Simulation summary

When KBaVO4 (Pnma) is calculated with HSE06 hybrid DFT, the computed Eg is 5.64 eV.
When Li3AuS2 (Ibam) is calculated with HSE06 hybrid DFT, the computed lowest direct bandgap is 2.80 eV, the mass density is 4.56 g/cm³ and the decomposition energy ΔEd (compound minus competing phases) is -6 meV/atom.
We ran r2SCAN meta-GGA on NaOH (Cm) and found that its ε_inf is 2.26, its lowest Γ-point optical vibrational wavenumber is 115 cm^-1, its maximum phonon frequency ω_max at Γ (with NAC) is 3772 cm^-1 and its average polar-mode frequency ⟨ω⟩ is 187 cm^-1.
We ran GGA-PBEsol on Rh2ZrGa (I4/mmm) and found that its ω_log is 13.4 meV and its twice the first moment of the Eliashberg function α²F(ω) is 67 meV².
We ran r2SCAN meta-GGA on In2Al2Si3O10 (Fdd2) and found that its mass density is 3.11 g/cm³, its decomposition energy ΔEd (compound minus competing phases) is 55 meV/atom and its cohesive energy per atom is 5.91 eV/atom.
When half-Heusler MgCuSb (F-43m) is calculated with r2SCAN, for the best-conducting or the mean polarisation (remark: above a zero of ε1 at 0.60 eV that is too damped to count), the first plasmon energy Ep (best-conducting or mean polarisation) is 14.98 eV.
When SrCaHg (Pnma) is calculated with HSE06 hybrid DFT, the mass density is 5.03 g/cm³ and the decomposition energy ΔEd (compound minus competing phases) is -14 meV/atom.
We ran r2SCAN meta-GGA on BaSrS2 (R-3m) and found that its ΔHf is -2.43 eV/atom.